DFT results

MoSn2 in P6222, neutral Sn vacancy, 27-atom cell; LDA (remark: doubtful); total magnetization of the cell 0.433 Bohr magnetons; maximum spin magnetic moment on a single atom 0.052 Bohr magnetons